First-principles data

With r²SCAN, we obtain for the (001) facet of perovskite CrO₃Sc a surface energy γ of 1.93 J/m^2.
With r²SCAN, we obtain for the (101̄1) facet of phenakite-type GaGeLiO₄ a surface energy γ of 1.44 J/m^2.